Computed values

- the gas-phase reaction SiEt(NMe2)3 → Si(NMe2)3 + Et: PBE0-D3(BJ) reaction enthalpy for bond cleavage at 298 K 349.8 kJ/mol, reaction entropy at a temperature of 298 K and a pressure of 1 bar 211 J/(mol K)